We ran r2SCAN meta-GGA on oxygen in an interstitial position in orthorhombic TiSi$_{2}$ (titanium disilicide) (Fddd, no. 70) (other low-energy O position, CN = 2 (Si), 1.26 Å to the nearest regular Si lattice site) and found that its shortest O-Si interatomic distance is 1.68 Å.